undercoordinated Si atom with a dangling bond and bonds to one O and two Si near the dielectric-semiconductor interface in model 2 of the HfO2/SiO2/Si(001) stack, 0.5 Å into the Si from interface 4, the lower (001) face of Si against SiO2, total charge 0, reaction: Si-H → H in one of that atom's back bonds by r2SCAN + harmonic transition-state theory (remark: one path at one site in one model; only H's modes are counted; no tunnelling; the same calculation in HSE06 missed its lab check) → KIE (kH/kD) of the forward reaction at 125 °C 1.8, KIE (kH/kD) of the forward reaction at 400 °C 1.6
an O vacancy near the interface of Al2O3 on Si(001), 0.5 Å into the amorphous Al2O3 from interface 2, the lower (001) face of Si against Al2O3, total charge +1, reaction: H in the O vacancy → the vacancy + H on a nearby anion by r2SCAN + harmonic transition-state theory (remark: one path at one site in one model; only H's modes are counted; no tunnelling; not checked against measurements) → KIE (kH/kD) of the forward reaction at 125 °C 1.9, KIE (kH/kD) of the forward reaction at 400 °C 1.6
•Ga≡As3 defect near the HfO2/GaAs(110) interface, 1.0 Å into the GaAs from interface 1, the upper (110) face of GaAs against HfO2, total charge +1, reaction: Ga-H + H in a bond of the channel → bare Ga + H2 by r2SCAN + harmonic transition-state theory (remark: one path at one site in one model; the bonds that change differ from those named; only H's modes are counted; no tunnelling; not checked against measurements) → KIE (kH/kD) of the forward reaction at 125 °C 2.8, KIE (kH/kD) of the forward reaction at 400 °C 2.0, hydrogen-to-deuterium isotope effect on the backward reaction rate at 125 °C 3.8, hydrogen-to-deuterium isotope effect on the backward reaction rate at 400 °C 2.6
an O vacancy near the interface of nitrided SiO2 on the polar faces of 4H-SiC, 2.1 Å into the amorphous SiO2 from interface 1, the Si face, (0001), of 4H-SiC against nitrided SiO2, total charge 0, reaction: Si-Si + HF → Si-F + H-Si by r2SCAN + harmonic transition-state theory (remark: one path at one site in one model; an end point may not be fully relaxed; only H's modes are counted; no tunnelling; not checked against measurements) → KIE (kH/kD) of the forward reaction at 125 °C 4.1, KIE (kH/kD) of the forward reaction at 400 °C 2.5, hydrogen-to-deuterium isotope effect on the backward reaction rate at 125 °C 2.7, hydrogen-to-deuterium isotope effect on the backward reaction rate at 400 °C 1.9
near-interface Ge dangling bond (back bonds: 2 Ge, 1 O) in Al2O3 on Ge(001), 0.9 Å into the Ge from interface 1, the upper (001) face of Ge against Al2O3, total charge 0, reaction: Ge-H → bare Ge + H in a nearby bond by r2SCAN + harmonic transition-state theory (remark: one path at one site in one model; the bonds that change differ from those named; only H's modes are counted; no tunnelling; not checked against measurements) → KIE (kH/kD) of the forward reaction at 125 °C 1.9, KIE (kH/kD) of the forward reaction at 400 °C 1.6, hydrogen-to-deuterium isotope effect on the backward reaction rate at 125 °C 1.7, hydrogen-to-deuterium isotope effect on the backward reaction rate at 400 °C 1.6
threefold-coordinated As with a dangling bond (bonded to one Al, one Ga and one In) near the interface of Al2O3 on As-terminated (001) In0.5Ga0.5As, 1.1 Å into the In0.5Ga0.5As from interface 1, the upper As-terminated (001) face of In0.5Ga0.5As against Al2O3, total charge 0, reaction: among the atoms of As• + NH3, a step that breaks As-As and N-H and forms As-H and As-N by r2SCAN + harmonic transition-state theory (remark: one path at one site in one model; a more direct path may be much lower; only H's modes are counted, with one too many at the saddle; no tunnelling; not checked against measurements) → KIE (kH/kD) of the forward reaction at 125 °C 2.7, KIE (kH/kD) of the forward reaction at 400 °C 1.6, hydrogen-to-deuterium isotope effect on the backward reaction rate at 125 °C 1.2, hydrogen-to-deuterium isotope effect on the backward reaction rate at 400 °C 1.1
an O vacancy near the interface of SiO2 on Si(001) (model 3), 5.7 Å into the amorphous SiO2 from interface 1, total charge 0, reaction: Si-Si + NH3 → Si-NH2 + H-Si by r2SCAN + harmonic transition-state theory (remark: one path at one site in one model; an end point may not be fully relaxed; may include a change elsewhere in the stack; more than one step, with one saddle converged; the path dips below its start; only H's modes are counted, with one too many at the saddle; no tunnelling; not checked against measurements) → KIE (kH/kD) of the forward reaction at 125 °C 1.2, KIE (kH/kD) of the forward reaction at 400 °C 1.1
Si dangling bond back-bonded to two O atoms and one Si atom near the SiO2/Si0.75Ge0.25(110) interface (Si0.75Ge0.25 strained to Si), 1.4 Å into the amorphous SiO2 from interface 1, total charge 0, reaction: Si-H + NH3 → Si-NH2 + H2 by r2SCAN + harmonic transition-state theory (remark: one path at one site in one model; an end point may not be fully relaxed; more than one step, with one saddle converged; only H's modes are counted, with one too many at the saddle; no tunnelling; not checked against measurements) → KIE (kH/kD) of the forward reaction at 125 °C 2.7, KIE (kH/kD) of the forward reaction at 400 °C 1.6, hydrogen-to-deuterium isotope effect on the backward reaction rate at 125 °C 1.2, hydrogen-to-deuterium isotope effect on the backward reaction rate at 400 °C 1.2
SiO2 on Si0.5Ge0.5(001) strained to the silicon lattice, Si dangling bond (backed by two Si and one Ge, a model of the Pb1 centre) near the interface, 1.0 Å into the Si0.5Ge0.5 from interface 1, total charge 0, reaction: Si• + NH3 → Si-NH2 + H by r2SCAN + harmonic transition-state theory (remark: one path at one site in one model; the bonds that change differ from those named; the released atom ends up bonded, not free; only H's modes are counted; no tunnelling; not checked against measurements) → KIE (kH/kD) of the forward reaction at 125 °C 5.2, KIE (kH/kD) of the forward reaction at 400 °C 2.7
a Si dangling bond (backed by three N) near the interface of Si3N4 on the polar faces of Al0.25Ga0.75N, 5.1 Å into the amorphous Si3N4 from interface 2, the N face, (000-1), of Al0.25Ga0.75N against Si3N4, total charge 0, reaction: Si-H → bare Si + H on a nearby anion by r2SCAN + harmonic transition-state theory (remark: one path at one site in one model; only H's modes are counted; no tunnelling; not checked against measurements) → KIE (kH/kD) of the forward reaction at 125 °C 2.0, KIE (kH/kD) of the forward reaction at 400 °C 1.7, hydrogen-to-deuterium isotope effect on the backward reaction rate at 125 °C 3.9, hydrogen-to-deuterium isotope effect on the backward reaction rate at 400 °C 2.4